DFT results

Task: estimate the rev-vdW-DF2 result for ScNbN2Br2 (P-6m2, No. 187).
Answer: lowest zone-center optical phonon frequency (negative if imaginary) 52.21 cm⁻¹

Task: estimate the MS2 result for an atomically thin sheet of ordered TiS0.5Se1.5.
Answer: E_vac − EF 5.37 eV